r2SCAN+rVV10 predicts that the (01-1) surface of Sb(N3)3 (P-1) has a specific surface energy of 0.22 J m⁻². DFT-r2SCAN gives the (10-12) surface of Nb2Fe3Al (P63/mmc) a specific surface energy of 2.68 J m⁻². DFT-r2SCAN predicts that AgGa16Sn7O32(100) (Cm) (remark: may be polar) has a specific surface energy of 0.92 J m⁻². r2SCAN+rVV10 gives GdAg3Br6(131) (C2) a specific surface energy of 0.32 J m⁻². DFT-r2SCAN gives magnesium fluoride(001) (Pbcn) a specific surface energy of 0.90 J m⁻². DFT-r2SCAN predicts that V2AlN(10-10) (P63/mmc) has a specific surface energy of 1.87 J m⁻². r2SCAN+rVV10 predicts that CsAuTe2Se(001) (C2/c) has a specific surface energy of 0.23 J m⁻². DFT-r2SCAN gives ScPd5Sn(112) (P4/mmm) a specific surface energy of 1.45 J m⁻².